DFT results

Within HSE06, a Mo-on-Si substitution (Mo_Si) in amorphous silicon-nitrogen-oxygen (40 at.% Si, 40 at.% N and 20 at.% O) (remark: this method missed its lab check in oxides; a learned potential made the glass; only 3 of 6 sites gave a value; often inside a band) is found to have a σ of the vertical level E − E_V over sites, q = +1 → +2 of 0.16 eV.
Te on Ga's site in amorphous InGaZnO4 was studied in HSE06 (remark: this method missed its lab check; a learned potential made the glass), where its σ of the vertical level E − E_V over sites, q = +2 → +1 equals 0.20 eV.
Within HSE06, the O vacancy (V_O) in amorphous hafnium-oxygen (33.3 at.% Hf and 66.7 at.% O) (remark: this method missed its lab check; a learned potential made the glass; only 4 of 12 sites gave a value) is found to have a σ of the vertical level E − E_V over sites, q = 0 → -1 of 0.27 eV.
Within HSE06, Mn on Si's site in amorphous SiO2 (remark: this method missed its lab check; a learned potential made the glass; HSE06 spreads holes too much in silica) is found to have a σ of the vertical level E − E_V over sites, q = +1 → 0 of 0.23 eV, a σ of the vertical level E − E_V over sites, q = 0 → -1 of 0.17 eV, a σ of the vertical level E − E_V over sites, q = -1 → 0 of 0.24 eV and a σ of the vertical level E − E_V over sites, q = -2 → -1 of 0.33 eV.